Simulation summary

Task: estimate the r²SCAN result for a (10-10)-oriented surface of rhombohedral Ga1 Ni2 Sc4 Zn1 in R-3m, No. 166 (5.3 Å film).
Answer: DOS near EF (about ±0.2 eV) 0.887 states/eV per atom

Task: estimate the PBEsol result for bismuth replacing yttrium (BiY) in tetragonal B4 Y1 in P4/mbm, No. 127 (1 in 8).
Answer: unit cell dimension a 7.093 Å, lattice constant c 4.024 Å and change in average atomic volume 1.710 %

Task: estimate the rSCAN result for a neutral Sb-on-S antisite in Pd3Sb2S2 in I213 (28-atom cell, from the pure elements) (remark: doubtful: it includes the strain energy of another functional's geometry).
Answer: defect formation energy 0.78 eV

Task: estimate the r²SCAN result for cobalt replacing copper (CoCu) in triclinic Ba1 Bi1 Cu1 Se3 in P-1, No. 2 (1 in 6).
Answer: unit cell dimension a 4.213 Å, unit cell dimension b 9.027 Å, lattice constant c 9.227 Å, average distance from the impurity site to the 6 nearest atoms 2.617 Å and change in average atomic volume 0.140 %

Task: estimate the HSE12s result for a neutral xenon interstitial defect (Xeᵢ) in rhombohedral Co3 Fe1 Mg1 O8 in R-3m, No. 166 (26-atom cell).
Answer: total magnetization of the cell 6 μB and max. atomic spin moment ms 4.033 μB

Q: What does PBEsol give for a (11-20) thin film of Ag1 As2 Au1 Ca2 (about 9 Å thick, with Cu for the outermost Ag)?
A: The ionisation energy is 4.15 eV.

Task: estimate the HSE06 result for rhombohedral As1 Cd1 Sb1 Sn1 in R3m, No. 160.
Answer: calculated Eg 0.00 eV

Task: estimate the PBEsol+SOC result for orthorhombic Co4 K1 Rb1 Se4 in Cmmm, No. 65.
Answer: total magnetic moment per atom 0.34 μ_B/atom

Q: What does HSE12s give for A15 Nb₃Ge in Pm-3n, No. 223?
A: The DOS near EF (about ±0.4 eV) is 0.944 states/eV per atom.

Q: What does r²SCAN give for a (110)-oriented surface of post-perovskite MgSiO₃ (7.7 Å film)?
A: The E_vac − E_CBM is 2.77 eV.

Task: estimate the LDA result for a neutral hafnium vacancy (VHf) (site 3 of 3) in trigonal Hf3 S4 Te2 in P3m1, No. 156 (36-atom cell, from the pure elements) (remark: doubtful: it includes the strain energy of another functional's geometry).
Answer: defect formation energy 4.58 eV

Q: What does PBEsol give for γ′-Ni3Al in Pm-3m?
A: The incompressibility is 204 GPa.
Experiment gives it a bulk modulus of 179 GPa (from single-crystal elastic moduli).

Task: estimate the r²SCAN result for trigonal Hf3 N8 Ti1 Zr4 in P3m1, No. 156.
Answer: ΔEf -1.86 eV per atom

Q: What does PBEsol give for a (100)-oriented surface of orthorhombic Co1 La1 O3 in Pnma, No. 62 (8.0 Å film)?
A: The total magnetic moment per atom is 0.32 μ_B/atom.

Task: estimate the EAM (force field) result for a (101)-oriented surface of tetragonal Al1 Cu4 in I4/m, No. 87 (9.2 Å film).
Answer: γ_surf 1.72 J/m2

Task: estimate the PBEsol result for C substituting for B in CaInB2O6 in R-3 (1 in 8).
Answer: DOS near EF (about ±0.4 eV) 0.411 states/eV per atom

Q: What does rev-vdW-DF2 give for monoclinic Cl2 H4 Mn1 S2 in C2/m, No. 12?
A: The total magnetic moment per atom is 0.56 μ_B/atom.

Task: estimate the BEEF-vdW result for hexagonal Ca1 Ga3 Pd2 in P6/mmm, No. 191.
Answer: DOS near EF (about ±0.4 eV) 0.433 states/eV per atom

Q: What does r²SCAN+SOC give for a (0001)-oriented surface of hexagonal Pd1 Pt3 in P6₃/mmc, No. 194 (4.6 Å film)?
A: The work function is 5.50 eV.

Task: estimate the r²SCAN result for Sn substituting for In (next to 2 As and 2 P) in In3Ga2P4As in I-4m2 (1 in 9).
Answer: substitution energy 1.52 eV

Q: What does r²SCAN give for triclinic In5 Mg4 Zn1 in P-1, No. 2 (remark: doubtful)?
A: The DOS near EF (about ±0.2 eV) is 0.342 states/eV per atom.

Q: What does HSE06 give for copper replacing gallium (CuGa) in hexagonal Al3 Ba3 Ga2 in P6₃/mmc, No. 194 (1 in 8)?
A: The substitution energy is 0.96 eV.

Q: What does HSE06 give for YScCu2O2TeSe in Imm2 (remark: doubtful: it includes the strain energy of another functional's geometry)?
A: The formation energy referenced to the P4mm phases of YScCu₂O₂Se₂ and YScCu₂O₂Te₂ is 9.897 meV/atom.

Q: What does r²SCAN give for carbon replacing oxygen (CO) (6-fold site) in orthorhombic Cu2 O3 Sr1 in Cmmm, No. 65 (8.33% C)?
A: The unit cell dimension a is 3.975 Å, the unit cell dimension b is 11.35 Å, the lattice constant c is 3.603 Å, the average distance from the impurity site to the 2 nearest atoms is 1.797 Å and the change in average atomic volume is 2.660 %.